Compound, System, Method, Remark, Minimum Zr-Cl distance between adsorbate Zr and surface Cl [Å], Maximum change in Zr–N bond length upon adsorption [Å], Maximum change in C–H bond length upon adsorption [Å], Maximum change in C–N bond length upon adsorption [Å]
"Zr(NEtMe)4 adsorbed on chlorinated rutile TiO2(110), with 2.6 terminal Cl and 2.6 bridging Cl per nm²", "coverage 0.44 per nm², intact", r2SCAN+rVV10, "the gap nearly closes, so it's sensitive to the cell and method", 2.76, 0.258, -0.012, -0.011